Relaxed structures from a DFT study of these cases:
- a regular Ge-Ge bond with added H near the interface of GeO2 on Ge(001)
- a regular Ge-Ge bond near the interface of GeO2 on Ge(001)

They can include metastable forms and reference structures, such as a clean host or a free molecule. Learned potentials proposed many of the starting structures, and made any amorphous part.

A periodic cell (Ge124H7O63, net moment 1 μB), relaxed in r2SCAN:
194
Lattice="11.3532 0 0 0 11.3532 0 0.4811 -0.3806 28.5721" pbc="T T T"
O 4.973 4.827 0.109
H 4.316 9.287 0.059
O 5.772 0.551 0.57
O 3.134 2.809 0.826
O 8.561 8.219 0.78
H 11.121 5.415 1.016
Ge 7.191 1.353 1.303
Ge 2.014 7.427 1.286
Ge 9.745 9.46 1.312
Ge 1.949 1.633 1.461
Ge 4.254 4.014 1.511
Ge 10.156 4.348 1.527
Ge 3.838 9.162 1.487
Ge 7.427 7.103 1.643
Ge 8.576 11.172 2.646
Ge 2.916 5.618 2.746
Ge 0.171 8.379 2.656
Ge 3.029 11.162 2.718
Ge 0.148 2.735 2.753
Ge 5.89 2.77 2.823
Ge 5.709 8.339 2.849
Ge 8.71 5.581 3.016
Ge 10.04 1.246 4.086
Ge 4.466 1.239 4.159
Ge 1.519 4.18 4.19
Ge 7.157 9.84 4.166
Ge 1.495 9.86 4.152
Ge 7.231 4.152 4.31
Ge 4.37 6.892 4.272
Ge 10.185 7.026 4.26
Ge 2.987 2.703 5.527
Ge 8.674 2.67 5.598
Ge 2.93 8.4 5.579
Ge 8.642 8.432 5.562
Ge 11.434 11.237 5.587
Ge 5.781 5.524 5.707
Ge 0.164 5.561 5.681
Ge 5.824 11.232 5.658
Ge 1.538 1.313 6.969
Ge 10.066 4.116 7.031
Ge 7.237 7.001 7.013
Ge 4.368 9.8 7.017
Ge 10.029 9.823 7.028
Ge 7.252 1.287 7.055
Ge 4.359 4.078 7.056
Ge 1.57 6.981 7.068
Ge 0.142 2.71 8.44
Ge 8.628 5.55 8.418
Ge 5.804 8.394 8.442
Ge 11.451 8.386 8.431
Ge 2.942 11.236 8.399
Ge 5.804 2.686 8.454
Ge 2.97 5.533 8.471
Ge 8.642 11.222 8.481
Ge 7.216 4.135 9.841
Ge 1.536 9.804 9.814
Ge 4.359 1.277 9.851
Ge 10.083 1.286 9.868
Ge 1.538 4.121 9.894
Ge 4.406 6.954 9.866
Ge 10.03 6.962 9.854
Ge 7.204 9.811 9.894
Ge 8.642 2.722 11.241
Ge 2.953 8.391 11.228
Ge 5.743 -0.135 11.288
Ge 2.971 2.691 11.303
Ge 5.8 5.517 11.286
Ge 11.447 5.552 11.274
Ge 8.618 8.37 11.298
Ge 11.504 11.199 11.262
Ge 7.168 1.342 12.634
Ge 1.533 6.991 12.648
Ge 1.576 1.219 12.712
Ge 4.376 4.125 12.737
Ge 10.045 4.113 12.692
Ge 7.184 6.939 12.711
Ge 4.31 9.798 12.711
Ge 10.089 9.791 12.679
Ge 8.613 -0.095 13.953
Ge 11.506 2.657 14.049
Ge 8.636 5.54 14.11
Ge 2.903 5.568 14.082
Ge 5.688 8.341 14.09
Ge 11.551 8.411 14.13
Ge 2.941 -0.173 14.246
Ge 5.801 2.713 14.169
Ge 7.218 9.793 15.296
Ge 10.027 1.253 15.408
Ge 1.561 4.062 15.471
Ge 10.175 6.912 15.455
Ge 4.452 1.21 15.623
Ge 7.203 4.181 15.59
Ge 4.206 7.006 15.597
Ge 1.507 9.767 15.775
Ge 8.495 8.213 16.573
Ge 8.885 2.891 16.784
Ge 11.305 5.245 16.846
Ge 10.902 10.859 16.838
Ge 3.237 2.941 16.893
Ge 5.519 5.435 16.898
Ge 5.973 11.107 16.878
H 7.508 7.204 17.167
O 9.995 4.151 17.309
Ge 2.926 8.367 17.302
O 4.472 4.103 17.407
H 6.887 0.616 17.748
O 9.028 9.195 17.996
H 0.549 5.661 18.169
O 8.444 2.157 18.344
O 10.973 0.295 18.436
O 2.479 2.507 18.439
O 5.804 6.349 18.404
Ge 4.645 9.752 18.405
O 2.135 7.354 18.607
O 3.936 -0.213 19.255
O 10.716 7.413 19.449
O 6.938 4.068 19.616
Ge 9.325 8.488 19.573
O 1.157 9.672 19.602
O 5.522 8.846 19.677
Ge 8.364 3.05 19.839
Ge 6.276 7.278 19.806
Ge 1.005 7.943 19.824
Ge 11.211 10.802 19.942
Ge 2.745 3.062 20.075
O 9.851 3.908 20.118
O 7.989 7.525 20.113
O 4.013 4.262 20.175
O 9.819 9.879 20.528
O 1.318 3.902 20.61
Ge 5.639 4.486 20.736
Ge 4.044 0.282 20.918
O 0.416 0.635 21.055
O 3.059 1.7 21.118
O 5.812 6.197 21.126
O 8.12 1.96 21.181
O 5.706 0.667 21.318
Ge 11.092 3.894 21.341
O 1.303 7.578 21.51
O 3.522 10.293 21.897
Ge 6.632 1.923 22.102
O 10.898 5.412 22.145
O 5.907 3.517 22.166
O 10.8 2.706 22.576
O 5.696 8.465 22.562
Ge 11.378 1.068 22.698
Ge 0.442 6.736 22.8
Ge 4.432 9.542 23.181
O 10.168 -0.028 23.258
O 10.46 7.58 23.613
O 7.014 1.554 23.748
O 3.472 2.918 23.706
O 7.724 6.454 23.662
Ge 6.124 7.194 23.725
O 1.409 0.992 23.759
O 4.675 6.169 23.94
O 1.71 6.277 23.921
H 3.967 3.643 24.107
O 3.235 8.658 24.096
O 5.04 10.862 24.154
Ge 6.588 0.121 24.641
Ge 9.245 6.741 24.595
Ge 3.201 6.97 24.553
O 7.95 10.377 24.572
Ge 2.161 2.289 24.66
Ge 9.55 -0.271 24.883
O 0.988 3.559 24.892
O 10.042 5.261 25.099
O 6.04 8.241 25.148
O 10.434 9.77 25.596
H 9.52 0.993 25.716
Ge 11.236 4.331 25.984
O 8.727 7.614 26.034
O 2.828 1.593 26.119
O 6.451 0.671 26.297
O 3.11 6.734 26.288
O 1.668 10.256 26.427
Ge 7.08 7.999 26.516
O 10.374 3.025 26.792
O 0.482 7.755 26.898
Ge 11.53 9.469 26.892
Ge 2.658 0.165 27.091
O 0.86 5.127 27.209
O 6.366 6.592 27.259
Ge 1.749 6.645 27.422
O 4.195 10.747 27.427
O 6.898 9.438 27.495
Ge 5.933 10.922 27.541
O 8.085 4.334 27.644
Ge 9.335 3.222 28.205
Ge 6.92 5.403 28.426
O 10.823 9.916 28.435
O 1.775 0.594 28.538
O 8.595 1.641 28.511

A periodic cell (Ge124H7O63, charge -1), relaxed in r2SCAN:
194
Lattice="11.3532 0 0 0 11.3532 0 0.4811 -0.3806 28.5721" pbc="T T T"
H 4.4 9.274 0.044
O 5.015 4.837 0.077
O 5.827 0.565 0.528
O 8.59 8.226 0.749
O 3.166 2.823 0.796
H 11.167 5.457 1.032
Ge 7.216 1.369 1.309
Ge 2.06 7.442 1.254
Ge 9.788 9.463 1.262
Ge 1.98 1.652 1.443
Ge 4.288 4.028 1.481
Ge 10.201 4.387 1.536
Ge 3.887 9.178 1.463
Ge 7.461 7.12 1.635
Ge 0.21 8.391 2.619
Ge 8.624 11.182 2.608
Ge 0.188 2.758 2.743
Ge 2.957 5.635 2.717
Ge 3.069 11.181 2.692
Ge 5.913 2.787 2.81
Ge 5.747 8.36 2.841
Ge 8.744 5.608 3.015
Ge 4.497 1.258 4.144
Ge 10.076 1.26 4.058
Ge 1.53 9.873 4.117
Ge 7.205 9.865 4.142
Ge 1.564 4.204 4.171
Ge 4.405 6.905 4.25
Ge 10.227 7.056 4.242
Ge 7.261 4.168 4.29
Ge 3.025 2.725 5.51
Ge 2.965 8.418 5.55
Ge 8.687 8.464 5.543
Ge 8.711 2.686 5.57
Ge 0.116 11.249 5.554
Ge 5.867 11.256 5.632
Ge 5.815 5.541 5.685
Ge 0.207 5.587 5.658
Ge 1.569 1.326 6.931
Ge 7.29 1.312 7.033
Ge 4.397 4.101 7.041
Ge 10.104 4.138 6.996
Ge 1.608 7.008 7.047
Ge 7.275 7.028 6.973
Ge 4.404 9.821 6.981
Ge 10.071 9.85 7.018
Ge 2.976 -0.095 8.36
Ge 0.178 2.723 8.398
Ge 5.846 2.712 8.437
Ge 8.668 5.583 8.373
Ge 0.142 8.411 8.421
Ge 5.841 8.416 8.401
Ge 8.678 -0.099 8.465
Ge 3.006 5.563 8.451
Ge 4.387 1.295 9.814
Ge 10.122 1.324 9.849
Ge 1.569 4.132 9.846
Ge 7.26 4.183 9.803
Ge 4.447 6.99 9.839
Ge 10.063 6.979 9.829
Ge 1.584 9.838 9.8
Ge 7.231 9.829 9.857
Ge 5.768 -0.121 11.247
Ge 11.539 -0.124 11.24
Ge 8.694 2.793 11.207
Ge 11.476 5.545 11.231
Ge 3.012 8.431 11.217
Ge 3.005 2.719 11.257
Ge 5.844 5.558 11.256
Ge 8.652 8.402 11.264
Ge 7.205 1.386 12.528
Ge 1.569 6.988 12.567
Ge 10.116 9.816 12.65
Ge 1.611 1.269 12.672
Ge 4.416 4.152 12.685
Ge 10.086 4.154 12.716
Ge 7.22 6.982 12.692
Ge 4.371 9.829 12.731
Ge 8.639 -0.006 13.867
Ge 2.945 5.601 14.016
Ge 11.572 8.366 14.045
Ge 5.851 2.716 14.078
Ge 11.531 2.659 14.059
Ge 8.667 5.618 14.123
Ge 5.773 8.381 14.126
Ge 2.955 -0.128 14.211
Ge 7.334 9.873 15.276
Ge 10.118 1.166 15.407
Ge 1.592 4.128 15.424
Ge 7.243 4.162 15.511
Ge 10.142 7.015 15.52
Ge 4.501 1.258 15.564
Ge 4.204 7.039 15.565
Ge 1.409 9.851 15.622
Ge 9.248 9.069 16.542
Ge 8.972 2.886 16.707
Ge 6.01 -0.208 16.834
Ge 3.302 3.018 16.816
Ge 11.331 5.308 16.818
Ge 5.574 5.441 16.777
Ge 10.985 10.845 17.024
Ge 2.846 8.51 17.162
O 10.107 4.11 17.287
O 4.438 4.241 17.464
H 6.869 0.661 17.752
H 0.593 5.717 18.141
O 6.364 6.392 18.053
O 8.334 8.762 18.066
O 8.548 2.119 18.267
O 2.495 2.359 18.256
Ge 4.652 9.73 18.284
O 1.965 7.696 18.553
H 10.748 0.966 18.971
O 3.857 11.029 19.197
O 6.736 3.825 19.446
O 10.587 7.549 19.393
O 5.428 8.707 19.523
Ge 6.265 7.175 19.612
Ge 9.058 8.398 19.602
Ge 8.242 2.938 19.774
Ge 0.841 8.146 19.819
O 10.758 1.047 19.942
Ge 2.52 2.834 19.933
O 0.805 9.893 19.948
O 1.071 3.739 20.245
O 3.829 3.935 20.23
O 9.553 3.985 20.244
O 7.848 7.391 20.349
O 9.33 9.866 20.505
Ge 5.475 4.342 20.568
Ge 10.811 10.794 20.641
O 5.473 6.077 20.736
Ge 3.831 0.176 20.855
O 2.591 1.41 20.958
O 7.933 1.804 21.07
Ge 10.983 3.763 21.221
O 5.409 0.793 21.27
O 1.246 7.507 21.404
O 3.486 10.144 21.848
Ge 6.478 1.933 22.036
O 5.911 3.588 22.09
O 11 5.227 22.155
O 11.033 10.97 22.345
O 10.801 2.52 22.395
O 5.702 8.344 22.517
Ge 0.467 6.634 22.711
Ge 4.448 9.447 23.117
Ge 11.227 1.084 23.249
O 10.487 7.476 23.538
O 6.872 1.575 23.678
O 3.559 2.91 23.706
O 7.744 6.381 23.684
Ge 6.159 7.144 23.738
O 1.527 1.023 23.808
O 1.759 6.217 23.83
O 4.728 6.099 23.949
H 4.066 3.663 24.032
O 3.284 8.589 24.098
O 5.081 10.775 24.061
Ge 3.229 6.895 24.508
Ge 6.586 0.117 24.569
O 10.114 1.095 24.579
Ge 9.286 6.695 24.567
O 8.03 10.478 24.556
Ge 2.265 2.315 24.703
O 1.035 3.547 24.889
O 10.06 5.23 25.142
O 6.099 8.239 25.119
Ge 9.42 -0.233 25.475
O 10.578 9.807 25.495
Ge 11.276 4.3 25.991
O 8.791 7.649 25.974
O 6.398 0.676 26.225
O 2.93 1.628 26.172
O 3.151 6.632 26.241
O 1.77 10.23 26.43
Ge 7.145 8.008 26.484
H 9.046 0.261 26.846
O 10.436 3.013 26.837
O 0.563 7.72 26.809
Ge 11.62 9.43 26.826
Ge 2.711 0.172 27.097
O 0.898 5.101 27.221
O 6.428 6.616 27.247
Ge 1.807 6.609 27.392
O 6.975 9.471 27.436
O 4.234 10.739 27.461
Ge 5.97 10.933 27.505
O 8.139 4.369 27.634
Ge 9.384 3.265 28.222
Ge 6.962 5.42 28.419
O 10.868 9.868 28.357
O 1.8 0.593 28.53
O 8.621 1.7 28.546

A periodic cell (Ge124H7O63, net moment 1 μB), relaxed in r2SCAN:
194
Lattice="11.3532 0 0 0 11.3532 0 0.4811 -0.3806 28.5721" pbc="T T T"
H 4.354 9.275 0.048
O 5.009 4.828 0.106
O 5.794 0.566 0.58
O 3.163 2.826 0.818
O 8.579 8.229 0.783
H 11.148 5.428 1.014
Ge 7.216 1.367 1.304
Ge 2.033 7.431 1.273
Ge 9.763 9.473 1.306
Ge 1.968 1.65 1.432
Ge 4.283 4.026 1.508
Ge 10.183 4.358 1.518
Ge 3.864 9.164 1.474
Ge 7.453 7.11 1.649
Ge 0.198 8.392 2.648
Ge 8.606 11.188 2.646
Ge 0.18 2.75 2.748
Ge 2.944 5.633 2.742
Ge 3.055 11.175 2.692
Ge 5.919 2.785 2.825
Ge 5.735 8.354 2.848
Ge 8.744 5.591 3.015
Ge 4.49 1.251 4.147
Ge 10.074 1.263 4.081
Ge 1.526 9.877 4.137
Ge 1.552 4.195 4.186
Ge 7.187 9.857 4.162
Ge 7.263 4.166 4.308
Ge 4.399 6.907 4.268
Ge 10.217 7.041 4.256
Ge 3.022 2.72 5.527
Ge 8.711 2.687 5.598
Ge 2.963 8.422 5.574
Ge 8.677 8.452 5.563
Ge 0.12 11.256 5.58
Ge 5.816 5.544 5.705
Ge 0.202 5.581 5.681
Ge 5.854 11.252 5.655
Ge 1.575 1.327 6.968
Ge 10.106 4.134 7.028
Ge 7.272 7.021 7.009
Ge 4.402 9.819 7.013
Ge 10.069 9.847 7.024
Ge 7.288 1.306 7.051
Ge 4.398 4.098 7.053
Ge 1.608 7.005 7.065
Ge 2.988 -0.094 8.407
Ge 0.183 2.726 8.442
Ge 8.673 5.578 8.416
Ge 0.145 8.419 8.436
Ge 5.841 8.416 8.444
Ge 8.683 -0.108 8.485
Ge 5.847 2.711 8.458
Ge 3.011 5.56 8.473
Ge 7.261 4.167 9.836
Ge 10.076 6.994 9.847
Ge 1.583 9.836 9.829
Ge 4.41 1.299 9.855
Ge 10.127 1.306 9.877
Ge 1.584 4.14 9.883
Ge 4.443 6.983 9.874
Ge 7.245 9.831 9.889
Ge 8.693 2.765 11.246
Ge 0.2 -0.126 11.292
Ge 5.806 -0.107 11.302
Ge 3.018 2.718 11.303
Ge 5.847 5.549 11.295
Ge 11.505 5.59 11.263
Ge 3.005 8.43 11.263
Ge 8.669 8.404 11.304
Ge 7.249 1.364 12.636
Ge 1.634 1.264 12.723
Ge 4.428 4.145 12.733
Ge 10.103 4.17 12.677
Ge 1.579 7.013 12.658
Ge 7.229 6.978 12.714
Ge 4.38 9.839 12.739
Ge 10.143 9.799 12.7
Ge 8.704 -0.042 13.991
Ge 11.533 2.712 14.047
Ge 2.971 5.601 14.097
Ge 8.665 5.563 14.12
Ge 5.763 8.374 14.138
Ge 5.845 2.708 14.166
Ge 11.576 8.393 14.175
Ge 2.98 -0.155 14.275
Ge 7.288 9.849 15.315
Ge 10.237 1.196 15.446
Ge 1.619 4.107 15.467
Ge 10.145 6.9 15.523
Ge 7.263 4.156 15.558
Ge 4.252 7.046 15.618
Ge 4.5 1.246 15.658
Ge 1.45 9.879 15.757
Ge 9.025 8.773 16.572
H 10.178 9.773 16.686
Ge 8.988 2.854 16.754
Ge 3.323 3.045 16.931
Ge 11.351 5.254 16.877
Ge 5.642 5.474 16.899
Ge 6.018 11.12 16.914
Ge 0.637 0.569 17.137
O 10.113 4.077 17.335
Ge 2.897 8.451 17.262
O 4.494 4.262 17.513
H 6.923 0.614 17.805
H 0.59 5.666 18.205
O 6.358 6.419 18.222
O 8.303 8.698 18.199
O 10.705 0.065 18.34
O 8.449 2.163 18.305
O 2.525 2.573 18.443
Ge 4.685 9.714 18.394
O 2.074 7.48 18.582
O 3.941 11.089 19.245
O 10.665 7.525 19.345
O 6.766 3.915 19.581
Ge 9.167 8.397 19.684
O 5.479 8.738 19.66
Ge 8.268 3.011 19.811
Ge 6.358 7.23 19.78
Ge 0.944 8.036 19.812
O 1.082 9.777 19.769
Ge 11.016 10.805 19.928
Ge 2.636 3.012 20.125
O 9.674 3.975 20.165
O 3.887 4.197 20.348
O 7.95 7.47 20.511
O 9.646 9.866 20.515
O 1.16 3.811 20.572
Ge 5.554 4.419 20.759
Ge 3.969 0.237 20.905
O 11.447 0.763 20.97
O 5.671 6.145 20.991
O 2.861 1.567 21.075
O 8.062 1.89 21.138
O 5.602 0.705 21.321
Ge 10.956 3.903 21.345
O 1.248 7.565 21.471
O 3.498 10.237 21.891
Ge 6.601 1.898 22.104
O 10.839 5.442 22.119
O 5.929 3.516 22.212
O 10.67 2.762 22.631
O 5.687 8.427 22.578
Ge 11.21 1.105 22.665
Ge 0.414 6.739 22.78
Ge 4.416 9.505 23.174
O 10.036 -0.013 23.254
O 3.402 2.831 23.592
O 10.448 7.585 23.619
O 1.268 0.977 23.694
O 7.021 1.492 23.731
O 7.705 6.428 23.706
Ge 6.113 7.181 23.763
O 4.667 6.146 23.949
O 1.692 6.259 23.883
H 3.923 3.54 23.989
O 3.217 8.632 24.097
O 5.019 10.83 24.147
Ge 3.18 6.941 24.536
Ge 6.564 0.084 24.646
Ge 2.1 2.233 24.582
Ge 9.241 6.739 24.601
O 7.92 10.329 24.647
Ge 9.516 -0.289 24.907
O 1.008 3.56 24.88
O 10.047 5.263 25.103
O 6.019 8.233 25.177
O 10.489 9.78 25.557
H 9.489 0.96 25.762
O 2.809 1.516 26.012
Ge 11.243 4.319 25.967
O 8.736 7.636 26.034
O 6.414 0.678 26.288
O 3.085 6.71 26.271
Ge 7.09 8.018 26.525
O 1.712 10.178 26.481
O 10.383 3.011 26.774
O 11.803 7.728 26.918
Ge 11.532 9.447 26.888
Ge 2.656 0.154 27.075
O 0.858 5.106 27.208
O 6.389 6.611 27.283
Ge 1.738 6.628 27.416
O 6.906 9.457 27.506
O 4.195 10.778 27.482
O 8.119 4.352 27.641
Ge 5.936 10.939 27.553
Ge 9.361 3.227 28.195
Ge 6.952 5.412 28.431
O 10.812 9.925 28.416
O 1.771 0.662 28.497
O 8.61 1.653 28.506

A periodic cell (Ge124H7O63, charge +1), relaxed in r2SCAN:
194
Lattice="11.3532 0 0 0 11.3532 0 0.4811 -0.3806 28.5721" pbc="T T T"
O 4.939 4.791 0.105
H 4.249 9.315 0.07
O 5.726 0.551 0.549
O 3.097 2.773 0.837
O 8.537 8.178 0.774
H 11.097 5.382 1.031
Ge 7.154 1.326 1.294
Ge 1.985 7.413 1.287
Ge 9.717 9.425 1.308
Ge 1.925 1.589 1.478
Ge 4.218 3.983 1.509
Ge 10.123 4.318 1.533
Ge 3.802 9.147 1.504
Ge 7.394 7.068 1.634
Ge 8.532 11.133 2.636
Ge 2.875 5.587 2.738
Ge 0.132 8.343 2.66
Ge 0.106 2.692 2.752
Ge 5.852 2.735 2.822
Ge 5.675 8.303 2.846
Ge 2.991 11.13 2.755
Ge 8.669 5.546 3.017
Ge 9.993 1.202 4.085
Ge 4.435 1.208 4.173
Ge 1.48 4.142 4.185
Ge 1.447 9.818 4.166
Ge 7.12 9.803 4.165
Ge 7.188 4.114 4.31
Ge 4.327 6.855 4.268
Ge 10.147 6.987 4.261
Ge 2.944 2.667 5.531
Ge 8.626 2.625 5.597
Ge 2.884 8.355 5.583
Ge 8.601 8.391 5.561
Ge 11.379 11.191 5.596
Ge 0.12 5.516 5.679
Ge 5.733 5.483 5.706
Ge 5.785 11.19 5.662
Ge 1.488 1.27 6.965
Ge 10.019 4.071 7.026
Ge 7.192 6.96 7.007
Ge 4.319 9.76 7.014
Ge 9.976 9.773 7.044
Ge 7.205 1.244 7.063
Ge 4.313 4.038 7.064
Ge 1.522 6.933 7.071
Ge 11.443 2.662 8.434
Ge 8.575 5.5 8.41
Ge 5.752 8.348 8.432
Ge 11.402 8.331 8.444
Ge 2.889 11.192 8.397
Ge 5.752 2.638 8.464
Ge 2.916 5.487 8.479
Ge 8.584 11.174 8.493
Ge 7.166 4.092 9.845
Ge 1.487 9.76 9.819
Ge 4.293 1.231 9.859
Ge 10.03 1.242 9.866
Ge 1.483 4.063 9.893
Ge 4.36 6.914 9.861
Ge 9.977 6.892 9.861
Ge 7.129 9.763 9.899
Ge 8.592 2.673 11.242
Ge 2.914 8.35 11.227
Ge 2.906 2.642 11.319
Ge 5.736 5.468 11.282
Ge 11.392 5.472 11.286
Ge 8.55 8.309 11.281
Ge 5.664 11.169 11.303
Ge 11.452 11.159 11.26
Ge 7.095 1.308 12.619
Ge 1.504 6.919 12.615
Ge 10.019 9.738 12.641
Ge 1.509 1.168 12.736
Ge 10.002 4.022 12.727
Ge 4.313 4.083 12.743
Ge 7.124 6.882 12.703
Ge 4.234 9.755 12.756
Ge 8.521 -0.163 13.909
Ge 11.484 8.329 14.045
Ge 11.455 2.563 14.134
Ge 2.841 5.517 14.101
Ge 8.563 5.463 14.092
Ge 5.63 8.276 14.099
Ge 5.729 2.664 14.167
Ge 2.845 11.145 14.306
Ge 7.13 9.773 15.293
Ge 9.872 1.149 15.434
Ge 10.147 6.827 15.376
Ge 1.518 4.018 15.529
Ge 7.137 4.128 15.581
Ge 4.139 6.979 15.608
Ge 4.382 1.197 15.661
Ge 1.38 9.623 15.752
Ge 8.626 8.31 16.461
Ge 8.793 2.834 16.813
Ge 11.233 5.208 16.861
Ge 5.518 5.45 16.87
Ge 10.877 10.828 16.919
Ge 5.916 11.094 16.898
Ge 3.237 2.969 16.967
O 9.899 4.123 17.265
Ge 2.862 8.353 17.308
O 4.498 4.123 17.444
H 7.839 7.477 17.458
O 9.558 9.47 17.674
H 6.856 0.588 17.757
H 0.392 5.671 18.205
O 6.039 6.431 18.27
O 11.207 0.378 18.393
O 8.489 2.083 18.396
Ge 4.529 9.805 18.422
O 2.519 2.596 18.543
O 2.103 7.32 18.614
O 3.918 -0.121 19.282
O 10.697 7.559 19.414
Ge 9.45 8.782 19.403
O 7.086 4.095 19.594
O 1.254 9.69 19.598
Ge 6.31 7.4 19.696
O 5.277 8.798 19.693
Ge 1.02 7.967 19.841
O 7.944 8.07 19.799
Ge 8.479 3.037 19.864
Ge 11.425 10.935 19.938
O 10.027 3.813 20.07
Ge 2.876 3.194 20.151
O 4.151 4.401 20.171
O 9.899 10.148 20.382
O 1.462 4.026 20.735
Ge 5.799 4.566 20.708
Ge 4.12 0.368 20.948
O 6.064 6.285 21.03
O 0.656 0.723 21.066
O 3.24 1.847 21.195
O 5.803 0.728 21.291
O 8.215 2.019 21.253
Ge 11.193 3.912 21.369
O 1.263 7.618 21.523
O 3.571 10.372 21.902
Ge 6.693 1.99 22.122
O 6.009 3.606 22.146
O 10.886 5.439 22.124
O 10.901 2.709 22.59
O 5.719 8.503 22.571
Ge 11.562 1.103 22.725
Ge 0.435 6.745 22.823
O 10.41 -0.078 23.232
Ge 4.457 9.584 23.184
O 10.47 7.592 23.649
O 7.745 6.489 23.672
Ge 6.157 7.25 23.749
O 1.607 1.066 23.755
O 6.994 1.64 23.785
O 3.586 3.052 23.845
O 4.708 6.219 23.937
O 1.741 6.289 23.893
O 3.252 8.692 24.086
O 5.082 10.903 24.144
H 4.076 3.753 24.292
O 8.022 10.45 24.4
Ge 3.219 7.001 24.543
Ge 6.641 0.147 24.617
Ge 9.257 6.741 24.627
Ge 2.26 2.364 24.734
Ge 9.618 -0.241 24.801
O 1.004 3.558 24.924
O 10.063 5.25 25.082
O 6.096 8.295 25.169
H 9.582 1.066 25.567
O 10.35 9.789 25.652
Ge 11.238 4.329 26.005
O 8.74 7.574 26.086
O 2.858 1.645 26.209
O 6.548 0.609 26.299
O 3.117 6.736 26.273
O 1.612 10.337 26.357
Ge 7.091 7.972 26.557
O 10.37 3.022 26.803
O 0.514 7.785 26.836
Ge 11.523 9.492 26.882
Ge 2.673 0.155 27.085
O 0.846 5.151 27.224
O 6.342 6.553 27.24
O 4.21 10.697 27.323
Ge 1.75 6.664 27.406
Ge 5.942 10.884 27.523
O 8.053 4.297 27.638
O 6.905 9.396 27.554
Ge 9.311 3.198 28.206
Ge 6.887 5.366 28.417
O 8.585 1.613 28.521
O 10.848 9.88 28.456
O 1.805 0.489 28.564
